| crystal | symmetry | method | result |
|---|---|---|---|
| SmCrS3 | Pnma | r2SCAN | formation energy -1.73 eV/atom |
| Zr₂AgSn | P4/mmm | r2SCAN | electrons per atom (filled shells, Sn 5p) 3.1; band centre from the Fermi level (filled shells, Sn 5p) -2.91 eV |